According to PBEsol, Fe1 O7 P2 Zn1 (space group P1, #1) (remark: doubtful: the cell and its end members may not have kept one structure) has an energy relative to the composition-weighted average of Fe2P2O7 and Zn2P2O7 in their C2/m forms of 4.932 meV atom⁻¹.